First-principles data

We ran r²SCAN+rVV10 on a slab model of the orthorhombic Pca21 HfO2 (101) surface (free-standing, 8 cation layers) (polar axis [001], HCl-covered surfaces (3 HCl/36 Å² each)) (remark: not checked against measurements; it may have no barrier to the lower form; only metastable) and found that its avg. OH–cation bond length (CN 2, negative polar face) is 2.10 Å, its average Bader charge qB of OH bridging 2 cations on the negatively polarised face is -0.66 e, its mean bond distance of H2O with 1 neighboring cation at the surface with negative polarization charge is 2.27 Å and its mean q_Bader of H2O bound to 1 cation (P− surface) is 0.01 e.